Calculated properties

H/Si(111) at 1 ML on top Si sites with 7.8 H atoms per nm² swapped for F, one impact of a neutral 25 eV Ar atom, 0° incidence (along the normal), aimed 0.1 Å from the top Si atom, passing an F 1.6 Å above the top at 0.10 Å and an Si at the top at 0.10 Å, slab temperature 0 K, depths from the uppermost host atom, positive into the slab | r2SCAN molecular dynamics (remark: one trajectory, not a mean) | gain in potential energy (at 1.2 fs) -0.01 eV | gain in potential energy (at 7.1 fs) 0.14 eV | gain in potential energy (at 13 fs) 2.00 eV | gain in potential energy (at 20.5 fs) 11.25 eV | gain in potential energy (at 21.9 fs) 12.26 eV | gain in potential energy (at 51.2 fs) 7.06 eV
gas-phase ligand exchange Rh(EtCp)(CO)2 + AlH3 → RhH(CO)2 + AlH2(EtCp) | ωB97M-V//ωB97X-D3(BJ) (remark: not checked against measurements) | reaction enthalpy at 298 K 86.1 kJ/mol | Gibbs energy of reaction at 100 °C and 1 bar 67.6 kJ/mol | Gibbs energy of reaction at 200 °C and 1 bar 62.2 kJ/mol | Gibbs energy of reaction at 300 °C and 1 bar 56.6 kJ/mol | Gibbs energy of reaction at 400 °C and 1 bar 51.0 kJ/mol
GaAs(100)-(2×2), ending in As dimers with one H each, etch step *Ga + *AsH + HF(g) + NH3(g) → *Ga-F + *AsH-H + NH3(g) (HF splitting its H-F bond over Ga and AsH, with NH3 as the proton's relay), surface area of 1.28 nm² per cell | ωB97M-V//r2SCAN+rVV10 (remark: not checked against measurements; a higher saddle may lie on the way; a lower path may exist; the saddle covers only a later part of the step) | activation barrier (from the adsorbed state) 1.11 eV | transition-state energy (relative to the separated reactants) 0.07 eV
monoclinic ZrO2 (space group P21/c), Ir_Zr center, charge -2, spin 1/2, about C1 symmetry, nucleus: O with 1 Ir at 1.93 Å and 2 Zr at 2.03 to 2.14 Å, 1.93 Å from the atom with the most spin | hybrid DFT (HSE06) (remark: this charge is never the stable one) | principal ¹⁷O hyperfine value (smallest in size) 10.5 MHz | principal ¹⁷O hyperfine value (middle in size) 12.9 MHz | principal ¹⁷O hyperfine value (largest in size) -34.8 MHz | core-polarization part of the isotropic ¹⁷O hyperfine coupling 11.5 MHz
bare Ir(100) surface, recoil ejection of Ir from the surface, θ = 0° kick along the outward normal to the uppermost atom (Ir, 8 Ir-Ir bonds), 1.18 nm² cell, 0 K | DFT (r2SCAN) (remark: this method missed its lab check on differences between elements' cohesive energies) | frozen-atom removal energy (to take neutral Ir far away with every atom frozen) 7.97 eV
Si2H6(ad) → SiH3SiH2(ad) + H(ad) on Ni/Si-terminated NiSi(111) precovered with 6.9 × 10¹⁴ Cl atoms/cm², in-plane cell area 1.16 nm² | r2SCAN+rVV10//rev-vdW-DF2 (remark: the same calculation in rev-vdW-DF2 missed its lab check on clean surfaces' barriers; the surface itself rearranges; it binds differently on the clean surface; the clean surface's value is doubtful; the top lies below the separated reactants or products) | energy of the transition state less that on the clean surface, both relative to the gas 0.12 eV
loss of one H atom from adsorbed H2O2 to the Rh(111) surface, leaving OOH* and H*, at a CO precoverage of 9.9 per nm², in-plane cell area 1.01 nm² | harmonic transition-state theory on optB88-vdW//rev-vdW-DF2 (remark: the same calculation in rev-vdW-DF2 missed its lab check on clean surfaces' barriers) | log10 of the forward rate constant in s⁻¹ (200 °C) 3.4 | log10 of the forward rate constant in s⁻¹ (300 °C) 5.0 | log10 of the forward rate constant in s⁻¹ (400 °C) 6.2 | log10 of the reaction probability per collision from the gas (300 °C, if the layer doesn't block it) -5.7
amorphous Ga-Zn oxide (Ga:Zn = 1:1), O atom (bonded to 1 Ga and 3 Zn; 3.50 Å from the defect) at an O vacancy holding one H (charge +1; as H on metal; the missing O was bonded to 1 Ga and 2 Zn; nearest metals Zn at 2.0 Å, Ga at 2.1 Å, Zn at 2.3 Å, Ga at 2.9 Å and Ga at 3.2 Å) | DFT (r2SCAN) (remark: not checked against measurements; a learned potential made the glass; without the cell's charged background, about 0.2 eV higher per unit of positive charge; with the core hole its sign may differ) | initial-state O 1s binding-energy shift (relative to its element's mean in the defect-free film) -0.10 eV | initial-state O 1s binding-energy shift (relative to the same atom without the defect) 0.23 eV
amorphous In-Ga-Zn-O (In:Ga:Zn = 5:1:3), O atom (bonded to 1 In and 3 Zn; 3.33 Å from the defect) at interstitial H (charge -1; as a hydroxyl; nearest metals Zn at 2.5 Å, Zn at 2.8 Å, In at 2.8 Å, In at 2.8 Å and Zn at 2.8 Å) | LAK on r2SCAN geometries (remark: such values missed their lab check; a learned potential made the glass; it may ionize in a larger cell; metals trap two of the electrons, and in HSE06 such forms are almost never as stable as charge +1; includes a lasting rearrangement of the glass) | quadrupole coupling C_Q of ¹⁷O -2.76 MHz
second intermediate formed when the Si–O bond of the SiO2 cluster model Si(OSiH3)F2–OSiH3 is cleaved by acid hydrolysis with H3O⁺ in water, 2 further explicit waters, etchant at 1 mol/L, associative path; at this point: adduct | ωB97M-V/SMD//B3LYP-D4 | Si-O Wiberg bond order (bond to the leaving group) 0.72 | intrinsic atomic orbital charge on the central Si 2.01 e | intrinsic atomic orbital charge on the leaving O -1.02 e
sphalerite-type CdTe, Cl_Te center, charge +1, atom: Cd with 3 Te at 2.80 Å and 1 Cl at 2.95 Å, 3.0 Å from the defect | PBEsol ΔSCF on r2SCAN geometries (remark: such values missed their lab check, which had only other elements) | core-level Cd 3d binding-energy shift (relative to the perfect crystal) 0.52 eV
one Si atom on free-standing graphene with a trivacancy | rev-vdW-DF2 on r2SCAN+rVV10 geometries (remark: r2SCAN+rVV10 missed the one such barrier measured; bonds of the sheet break open; the top is no saddle, but the path's highest minimum; only between two bound sites, not for getting free; leaving the opening costs more; partly strain, at r2SCAN+rVV10's lattice constant) | barrier to pass through the sheet from where it lands 0.00 eV
non-crystalline In-Ga oxide of metal composition In:Ga = 1:5, O atom (neighbours Ga at 1.80 Å (which has 4 O), Ga at 1.93 Å (5 O), Ga at 1.93 Å (4 O); 3.21 Å from the defect) at interstitial H (charge -1; as H on metal; nearest metals Ga at 1.5 Å, Ga at 2.3 Å, Ga at 2.9 Å, Ga at 3.3 Å and In at 3.4 Å) | LAK on r2SCAN geometries (remark: such values missed their lab check; a learned potential made the glass; usually not the lowest form at this charge) | quadrupole coupling C_Q of ¹⁷O 5.01 MHz | field-gradient asymmetry η 0.83
bixbyite In2O3 (space group Ia-3), Zr on In's site next to a vacancy of In, charge -1, spin 1/2, on the In site with 6 O at a mean 2.18 Å and the In site with 6 O at a mean 2.19 Å, about C1 symmetry, nucleus: In with 6 O at 2.14 to 2.20 Å, 4.51 Å from the atom with the most spin | PBEsol on HSE06 geometries (remark: this charge is never the stable one; the isotropic part lacks core polarization) | isotropic ¹¹⁵In hyperfine coupling a -38.9 MHz | axial ¹¹⁵In hyperfine coupling b (A∥ = a + 2b) 1.84 MHz
the reaction Al(N(CH3)2)2(CH3O)* → Al(N(CH3)2)(CH3O)* + N(CH3)2* on Al-terminated D023-ZrAl3(110) | optB88-vdW//rev-vdW-DF2 (remark: this method puts whole depositions too far uphill) | reaction energy (each species adsorbed separately) 0.08 eV
decomposition of adsorbed SiH(CH3)3 to adsorbed SiH(CH3)2 and adsorbed CH3 on Mo(110) with 10.7 preadsorbed Si atoms per nm², in-plane cell area 1.12 nm² | harmonic transition-state theory on rev-vdW-DF2 (remark: this method missed its lab check on clean surfaces' barriers; may be too fast, as any rise to the separated fragments isn't counted) | log10 of the forward rate constant in s⁻¹ (200 °C) -0.9 | log10 of the forward rate constant in s⁻¹ (300 °C) 1.3 | log10 of the forward rate constant in s⁻¹ (400 °C) 2.9 | log10 of the reaction probability per collision from the gas (300 °C) -10.6
O vacancy with added NH near the interface of SiO2 on relaxed Si0.25Ge0.75(001), a-SiO2 side of interface 1, d = 0.0 Å | HISS (remark: one site in one model; the passivant doesn't stay bonded at the defect; its rebonding leaves an atom further out short of a bond; not checked against measurements) | binding energy (positive if bound) relative to a free NH radical (charge -1 before and after) 5.75 eV | binding energy (positive if bound) relative to a free NH radical (charge -2 before and after) 6.43 eV
monoclinic Ga2O3, Li_i-Ca_Ga associate, charge +1, spin 1/2, on the Ga site with 6 O at a mean 2.00 Å, about C1 symmetry, nucleus: O with 3 Ga at 1.84 to 1.97 Å, 2.78 Å from the atom with the most spin | hybrid DFT (HSE06) | isotropic ¹⁷O hyperfine coupling a -14.2 MHz | axial ¹⁷O hyperfine coupling b (A∥ = a + 2b) -11.7 MHz | quadrupole coupling eQVzz/h of ¹⁷O 4.20 MHz | field-gradient asymmetry η 0.48 | net spin on the atom (in its Voronoi cell) 0.065 electrons | net s spin on the atom (in its PAW sphere) 0.002 electrons
ZrSi2 (space group Cmcm), dissolved In, rich limits set by the pure elements or spontaneous vacancies, ignoring other compounds | PBEsol on r2SCAN geometries (remark: not checked against measurements) | equilibrium activation energy of diffusion as an interstitial, from its most stable site (Zr-rich) 5.97 eV | equilibrium activation energy of diffusion as an interstitial, from its most stable site (Si-rich) 4.83 eV
CH2CCH adsorbed on the Hf/N termination of HfN(100) | r2SCAN+rVV10//rev-vdW-DF2 (remark: the same calculation in rev-vdW-DF2 missed its lab check) | formation energy (against CH4(g) and H2(g)) 3.45 eV
clean InP(110) slab, surface P atom (bonded to H and 3 In; 0.4 Å below the adsorbate-free surface's top heavy atom) beside the adsorbed product of the step MeOH → OMe* + H* (MeOH dissociates at a bond to H), coverage 0.68 × 10¹⁴ cm⁻² | r2SCAN ΔSCF on r2SCAN+rVV10 geometries (remark: its lab check passed, but had no case like this; the product may have lower forms) | core-level P 2p3/2 binding energy (from the vacuum level of the adsorbate-free surface, calibrated to one measured line) 134.08 eV | core-level P 2p3/2 binding-energy shift (relative to the substrate's own line) 0.76 eV | initial-state part of the P 2p3/2 shift (relative to the substrate's own line) 0.30 eV | final-state (screening) part of the P 2p3/2 shift (relative to the substrate's own line) 0.46 eV
clean (0001) surface of β-Si3N4, C atom (bonded to 2 C and Co) of intact adsorbed dicobalt hexacarbonyl tert-butylacetylene, coverage 0.67 × 10¹⁴ cm⁻² | r2SCAN+rVV10 (remark: the surface is metastable, as it has a lower form; partly dissociated, with a bond stretched by over 18%; at best metastable, as a reacted form is lower; a bond of the surface opens) | shortest bond length C-C 1.35 Å | longest bond length C-C 1.53 Å | bond length C-Co 2.01 Å | height above the adsorbate-free surface's top heavy atom 2.2 Å
I-covered Ru(0001) (1.0 I atoms per nm² on the terrace), etch step *Ru + *I → RuI(g) (the Ru is an adatom, and takes I from the terrace), surface area of 1.01 nm² per cell | r2SCAN+rVV10 (remark: the saddle covers only part of the step) | zero-point correction to the activation barrier 0.00 eV
AlAs (aluminum arsenide) (space group F-43m), substitutional B on the Al site at the As-core 30° Shockley partial, Burgers vector 1/6⟨112⟩, line along ⟨110⟩, glide plane (111), core structure: glide set, with its core atoms paired along the line, one defect per 16.1 Å of line | HSE06 on r2SCAN geometries (remark: not checked against measurements) | most stable charge state (at the core, Fermi level at mid-gap) 0.00 e | most stable charge state (in the bulk, Fermi level at mid-gap) 0.00 e